First-principles data

Task: estimate the DFT (PBEsol) result for orthorhombic GaYTe2H2 (space group #25) (remark: doubtful).
Answer: average nearest-neighbour interatomic distance 2.309 angstrom and lattice parameter c 7.819 angstrom

Q: What does DFT (PBE) give for Ni2In-type InCu2 (lattice parameters set to Ni2In values)?
A: The average nearest-neighbour interatomic distance is 2.535 angstrom and the d_avg (Cu site to first-shell neighbours) is 2.746 angstrom.